DFT results

Formula & Symmetry & System & Theory & Remark & Separation between the tungsten atom and each of its 4 nearest carbon atoms [Å] \\
\hline
3C-silicon carbide & F$\bar{4}$3m, no. 216 & point defect W$_{\mathrm{Si}}$, +1 charge state with 1 unpaired e⁻ & hybrid DFT (HSE06) & from a small supercell, whose images affect the defect strongly & 1.98 \\